| Formula | Symmetry | Case | Functional | Remark | Mean outward shift of the defect site's first shell of neighbours [Å] | Largest shift of a host atom [Å] |
|---|---|---|---|---|---|---|
| YRhPt | No. 74 | neutral Rh-on-Pt antisite defect (RhPt), calculated in a cell of 36 atoms | DFT-r2SCAN | - | -0.021 | 0.026 |
| CoNiCu2 | No. 156 | neutral vacant Cu site (VCu) (next to 3 Co and 9 Cu), calculated in a cell of 36 atoms | DFT-r2SCAN | - | -0.027 | 0.035 |
| GeSi7 | No. 115 | neutral vacant Ge site (VGe), calculated in a cell of 64 atoms | DFT-r2SCAN | - | -0.296 | 0.390 |
| La4YLuO9 | No. 8 | neutral vacant O site (VO) (next to 2 La and 2 Lu), calculated in a cell of 30 atoms | DFT-HSE06 | - | 0.046 | 0.071 |
| VTiTaC3 | P3m1 | neutral Ti vacancy, 24-atom cell | DFT-r2SCAN | - | 0.048 | 0.103 |
| V2Ru | P-3m1 | neutral V vacancy (next to 5 Ru and 9 V), 36-atom cell | DFT-r2SCAN | - | -0.028 | 0.064 |
| MnN2Cl2 | No. 12 | neutral vacant N site (VN), calculated in a cell of 35 atoms | r2SCAN+rVV10 | not the ground state | -0.465 | 0.465 |
| V2Ni13 | No. 2 | neutral vacant Ni site (Va(Ni)) (site 4 of 7), calculated in a cell of 30 atoms | DFT-PBEsol | - | -0.038 | 0.061 |
| Ti2CrTa3C6 | C2/m | neutral Ta vacancy (site 1 of 2), 24-atom cell | DFT-PBEsol | - | 0.042 | 0.193 |
| Cd7ZnSeTe7 | R3m | neutral Te vacancy (site 6 of 7), 48-atom cell | DFT-r2SCAN | - | -0.138 | 1.288 |
| Au5Ag4In2 | Pbam | neutral Au vacancy (next to 8 Ag and 4 Au), 44-atom cell | DFT-r2SCAN | - | -0.078 | 0.219 |
| InGaAl3As5 | No. 8 | neutral vacant As site (VAs) (site 2 of 5), calculated in a cell of 30 atoms | DFT-r2SCAN | - | -0.168 | 0.693 |
| Ga2Al2P3As | No. 6 | neutral vacant Al site (VAl) (next to 2 As and 2 P), calculated in a cell of 32 atoms | DFT-r2SCAN | - | -0.142 | 0.252 |
| Rb2AsP2 | No. 69 | neutral vacant P site (VP), calculated in a cell of 30 atoms | DFT-HSE06 | - | -0.728 | 0.866 |
| Ta6Nb2CN3 | No. 10 | neutral vacant Ta site (VTa) (site 2 of 3), calculated in a cell of 24 atoms | DFT-r2SCAN | - | 0.037 | 0.084 |
| BeCdGe2As4 | I-4 | neutral Ge-on-As antisite, 32-atom cell | DFT-r2SCAN | - | -0.006 | 0.083 |
| MgZnSiO4 | No. 8 | neutral vacant Si site (VSi) (site 2 of 2), calculated in a cell of 28 atoms | DFT-r2SCAN | - | 0.322 | 0.660 |
| ScHf5N6 | C2/m | neutral Hf vacancy (site 3 of 3), 36-atom cell | DFT-r2SCAN | - | 0.095 | 0.119 |
| RbK₂Bi | Fm-3m | neutral rubidium-on-potassium antisite defect, 32 atoms per supercell | DFT-r2SCAN | - | 0.037 | 0.039 |
| FrCuCl3 | No. 15 | neutral vacant Cl site (VCl) (5-fold site), calculated in a cell of 30 atoms | DFT-r2SCAN | - | 0.309 | 0.446 |
| InGa6AlN8 | No. 156 | neutral vacant Ga site (VGa) (site 1 of 6), calculated in a cell of 48 atoms | DFT-r2SCAN | - | 0.208 | 0.298 |
| LaPdIn | No. 157 | neutral vacant Pd site (VPd) (next to 6 In and 3 La), calculated in a cell of 27 atoms | DFT-r2SCAN | - | -0.032 | 0.072 |
| Zr2CuAs4 | No. 115 | neutral As-on-Zr antisite defect (AsZr), calculated in a cell of 28 atoms | DFT-r2SCAN | - | 0.009 | 0.065 |
| Ga4N2PSb | Pmm2 | neutral Ga-on-Sb antisite, 32-atom cell | DFT-r2SCAN | - | -0.097 | 0.363 |